HSEsol predicts that CuZn7Sn8As16 [I-4] has a calculated bandgap of 0.00 eV.
r²SCANh gives Zn7HgTe8O32 [C2] a calculated bandgap of 1.93 eV.
HSE06 hybrid DFT predicts that InTlS2-II [R-3m] has a calculated bandgap of 1.23 eV. In experiments on InTlS2 (C2/c), the band gap is 2.2 eV (indirect).
HSE06 hybrid DFT predicts that La8Ge3Te4S [R-3m] has a calculated bandgap of 0.00 eV.
HSE06 hybrid DFT predicts that calcium thulium telluride (CaTm2Te4) [P2/m] (remark: 4f levels left out) has a calculated bandgap of 1.22 eV.
r2SCAN meta-GGA predicts that intermetallic Nb4Pt [C2/m] has a calculated bandgap of 0.00 eV.
r²SCAN+rVV10 predicts that intermetallic Y2Rh3Sn5 [Cmc2_1] has a calculated bandgap of 0.00 eV. Measurements on it find a band gap of 0 eV (metallic, no gap).
r2SCAN meta-GGA gives yttrium tungsten boride (Y3WB7) [Cmcm] a calculated bandgap of 0.00 eV.
r2SCAN meta-GGA predicts that bismuth magnesium oxide (Bi4MgO8) [P-1] has a calculated bandgap of 1.09 eV.
HSE06 hybrid DFT gives SiSe [C2/m] a calculated bandgap of 0.32 eV.
r²SCANh predicts that Sr24AlSb8O24B7 [P-6m2] has a calculated bandgap of 2.85 eV.
r2SCAN meta-GGA gives TmPb2SbO6 [C2/c] (remark: 4f levels left out) a calculated bandgap of 3.29 eV.